Cs2Sn2Cl5Br (Cmmm) | DFT (LDA) | calculated band gap: 0.46 eV
ScTaInC (P63mc) | PET-OMAD-S (machine-learned potential) | bulk modulus: 122 GPa